r2SCAN+rVV10 predicts that Bi2Nb3Se6 (space group P63/mcm) has a mean Bader basin volume (Bi) of 38.8 Å³, a mean Bader basin volume (Nb) of 14.0 Å³ and a mean Bader basin volume (Se) of 26.4 Å³. r2SCAN+rVV10 predicts that Cs3KPo2 (space group P-4m2) has an energy above hull of 56 meV/atom, a cohesive energy of 2.44 eV/atom, a density of 4.05 g/cm³ and a formation energy with spin-orbit coupling of -1.020 eV/atom. r²SCAN gives Au5 Ca4 Ge2 (space group P2/m) a mean Bader basin volume (Ca) of 13.7 Å³, a mean Bader basin volume (Au) of 28.9 Å³ and a mean Bader basin volume (Ge) of 24.3 Å³. r²SCAN predicts that MnCuAu (space group I4mm) has a states at the Fermi level per eV per atom of its element (Mn 3d) of 0.20, a states at the Fermi level per eV per atom of its element (Cu 3d) of 0.055 and a states at the Fermi level per eV per atom of its element (Au 5d) of 0.051. r2SCAN+U predicts that Sr3Mn2WO9 (space group P-3m1) has a states at the Fermi level per eV per atom of its element (Sr 4d) of 0.00, a states at the Fermi level per eV per atom of its element (Mn 3d) of 0.099, a states at the Fermi level per eV per atom of its element (W 5d) of 0.007 and a states at the Fermi level per eV per atom of its element (O 2p) of 0.015. r2SCAN+U predicts that Ba2UNpO6 (space group P-1) has an effective density of valence states at 300 K of 5.3e+19 per cm³, a distance to the next valence band of its spin of 0.48 eV and a distance to the valence top of the other spin of 2.80 eV. r²SCAN predicts that Ge2 Mg3 Ni2 (space group Pbcm) has a resistivity times mean free path along worst axis of 43.2 ×10⁻¹⁶ Ω m². r2SCAN+U gives AgCo(SO4)2 (space group P-1) a bulk modulus of 44 GPa. r2SCAN+rVV10 predicts that C8H3B2Br4MnO3 (space group P-1) has an electrons per atom (filled shells, C 2p) of 2.6, a band centre from the valence band top (filled shells, C 2p) of -4.86 eV, an electrons per atom (filled shells, O 2p) of 4.4, a band centre from the valence band top (filled shells, O 2p) of -5.63 eV, an electrons per atom (filled shells, Br 4p) of 5.1 and a band centre from the valence band top (filled shells, Br 4p) of -2.22 eV. r²SCAN gives Ba2 O32 Ta15 (space group R-3) a resistivity times mean free path along worst axis of 120 ×10⁻¹⁶ Ω m². r2SCAN+rVV10 shifted to the HSE06 gap predicts that As1 Au1 Rb2 (space group Cmcm) has a refractive index at long wavelengths of 2.60, an electronic permittivity of 6.73, a refractive index at 589 nm of 3.22, a birefringence at long wavelengths of 0.510, a birefringence at 589 nm of 0.790 and an onset of direct absorption at 1 per μm of 2.07 eV. r2SCAN+rVV10 gives ordered Sr0.5Ca0.5SnP (space group P4mm) a states at Fermi level with spin-orbit coupling of 0.25 per eV per atom. r²SCAN gives Hf3 Ti2 Zn3 (space group Immm) a magnetisation of 0.11 T and a spin polarisation at Fermi level of 0.0 %. r2SCAN+rVV10 predicts that Au1 Gd1 Pb1 Te3 (space group Cmcm) has a sizes of spin moments (with spin-orbit coupling, Gd) of 7.01 μB. r²SCAN predicts that Co3 Pt2 Rh2 (space group C2/m) (remark: metallic, and in good metals electrons carry most of the heat) has a bulk over shear modulus of 2.60, a longitudinal sound speed of 4.93 km/s, a transverse sound speed of 2.49 km/s, a mean sound speed of 2.79 km/s, a Debye temperature of 351 K and a minimum lattice thermal conductivity of 0.99 W/(m K). r²SCAN predicts that Ir1 Rh1 Sc2 (space group P4/mmm) has a resistivity times mean free path along worst axis of 27.9 ×10⁻¹⁶ Ω m². r2SCAN+rVV10 gives spinel Dy2CdS4 (remark: 4f levels left out) a gap slope with pressure of -15.4 meV/GPa, a calculated gap slope with log volume of 1.11 eV, a calculated least direct gap slope with log volume of 1.11 eV and a hydrostatic bulk modulus of 71.7 GPa. r²SCAN gives Ca2 Ir1 Ni1 Zn1 (space group Imm2) an absorption of a small sphere in water (400 to 700 nm) of 17 μm²/μm³ and an absorption of a small sphere in water (700 to 1350 nm) of 6.3 μm²/μm³. GW (G0W0@r2SCAN) gives BaYF5 (space group C2/c) a calculated least direct gap of 11.58 eV, a quasiparticle weight at valence top of 0.80, a quasiparticle weight at conduction bottom of 0.88, a calculated band gap with spin-orbit coupling of 11.58 eV and a calculated least direct gap with spin-orbit coupling of 11.58 eV. r2SCAN+rVV10 predicts that Fr1 K2 Ta1 Te4 (space group I-42m) has an electron density of states mass of 0.89 m_e, an effective density of conduction states at 300 K of 2.1e+19 per cm³, a distance to the next conduction band of 0.01 eV, a hole mass of 0.88 m_e, a hole density of states mass of 0.81 m_e and an effective density of valence states at 300 K of 1.8e+19 per cm³. r²SCAN gives the 99Ru Mössbauer resonance in Co1 Ge1 Mg1 Ru1 (space group F-43m) an isomer shift against Ru metal (Ru) of -0.49 mm/s, a quadrupole coupling (Ru) of -0.02 mm/s, a field gradient Vzz (Ru) of -0.27 ×10²¹ V/m² and a field gradient's asymmetry (Ru) of 0.00. r²SCAN gives Ge1 P2 S3 Sc6 (space group C2/m) a reflectance (450 nm) of 33 %, a reflectance (550 nm) of 35 %, a reflectance (633 nm) of 36 % and a reflectance (650 nm) of 36 %. r²SCAN predicts that Pd4Ag2Au3 (space group C2/m) has a shear modulus of 41.8 GPa, a Young's modulus of 115 GPa, a Poisson ratio of 0.38, a density of 14 g/cm³, a hydrostatic bulk modulus of 154 GPa and a universal anisotropy index of 1.4. r²SCAN predicts that CaRhZn4 (space group F-43m) has a plasma frequency of 4.30 eV, a rms Fermi velocity of 4.29 ×10⁵ m/s and a resistivity times mean free path of 12.4 ×10⁻¹⁶ Ω m². r²SCAN gives Ga2 Nb1 Zn1 (space group P4/mmm) a states at the Fermi level per eV per atom of its element (Nb 4d) of 0.89, a states at the Fermi level per eV per atom of its element (Zn 3d) of 0.016, a states at the Fermi level per eV per atom of its element (Ga 4s) of 0.063 and a states at the Fermi level per eV per atom of its element (Ga 4p) of 0.23. r²SCAN gives Pt1 Zn1 Zr1 (space group Pnma) a states at the Fermi level of 0.52 per eV per atom. r²SCAN predicts that C8H18S2Te (space group C2/c) has a r2SCAN gap without the coupling of 2.93 eV. r²SCAN predicts that Au2 Cu3 Zn8 (space group Cmmm) has a volume of 15.6 Å³ per atom. r²SCAN gives Ni2 Pd1 Sc4 (space group R-3m) a field gradient Vzz (Ni) of 0.45 ×10²¹ V/m², a field gradient's asymmetry (Ni) of 0.00, a quadrupole coupling size (Ni) of 1.78 MHz, a highest NQR line (Ni) of 0.890 MHz, a field gradient Vzz (Pd) of -0.39 ×10²¹ V/m² and a field gradient's asymmetry (Pd) of 0.00. r²SCAN gives Li3 Pa1 S4 (space group P2/c) a volume of 19.4 Å³ per atom. r2SCAN+rVV10 gives C17H18Br2N2O (space group C2/c) an energy above hull of 261 meV/atom, a cohesive energy of 4.78 eV/atom and a density of 1.80 g/cm³. r²SCAN gives Nb3 Pt2 Ti3 (space group R32) a mean Bader basin volume (Ti) of 10.7 Å³, a mean Bader basin volume (Nb) of 16.6 Å³ and a mean Bader basin volume (Pt) of 25.3 Å³.